Simulation summary

[DFT-r2SCAN] UTl₆O₆ (R-3): bulk modulus K = 27 GPa